formula & functional & remark & reaction enthalpy at 298 K [kJ/mol] \\
\hline
the gas-phase reaction AlH(CH3)Cl → AlH(CH3) + Cl & optB88-vdW//PBE0-D3(BJ) & not checked against measurements & 488.8 \\
the gas-phase reaction Rh(MeCp)(C2H4)2 + NH3 → Rh(NH2)(C2H4)2 + MeCpH & ωB97M(2)//PBE0-D3(BJ) & not checked against measurements & 236.9 \\